First-principles data

1. interstitial Cs in amorphous La2O3, charge q = +1, average of all cells: r²SCAN (remark: not checked against measurements; a learned potential made the glass; a saddle is unconfirmed; a lower path may be missing; the glass settles at the lowest site, which raises the barrier) barrier to migrate 10 Å from its lowest site 3.38 eV
2. amorphous BN (sp²-bonded) containing one interstitial Rh atom, charge q = 0, average of all cells: HSE06 on r2SCAN geometries (remark: not checked against measurements; the glass is a bond-switching model; the guest binds to a flaw of the glass in some cells; may be too low, as a lower state was found) barrier to migrate 10 Å from its lowest site 1.82 eV
3. interstitial Rh in amorphous ZrSiO4, charge q = +1, average of all cells: PBEsol on r2SCAN geometries (remark: not checked against measurements; a learned potential made the glass) barrier to migrate 10 Å from its lowest site 1.96 eV
4. interstitial Ir in amorphous ZrO2, charge q = +1, average of all cells: DD-PBE0 on r2SCAN geometries (remark: not checked against measurements; a learned potential made the glass; a saddle is unconfirmed) barrier to migrate 10 Å from its lowest site 3.30 eV
5. extra silver atom in organosilicate glass (SiCOH) in which every Si bears one methyl group, charge q = 0, average of all cells: r²SCAN (remark: not checked against measurements; the glass is a bond-switching model) barrier to migrate 10 Å from its lowest site 0.42 eV
6. interstitial Fe in organosilicate glass (SiCOH) with a CH3/Si ratio of 2/3, charge q = +1, average of all cells: DD-PBE0 on r2SCAN geometries (remark: not checked against measurements; the glass is a bond-switching model) barrier to migrate 10 Å from its lowest site 0.86 eV
7. additional germanium atom in an amorphous SiOCN matrix containing 11% hydrogen, charge q = 0, average of all cells: DD-PBE0 on r2SCAN geometries (remark: not checked against measurements; the glass is a bond-switching model; a lower path may be missing) barrier to migrate 10 Å from its lowest site 2.87 eV
8. interstitial Ca in amorphous La2O3, charge q = +2, average of all cells: DD-PBE0 on r2SCAN geometries (remark: not checked against measurements; a learned potential made the glass; a lower path may be missing) barrier to migrate 10 Å from its lowest site 4.47 eV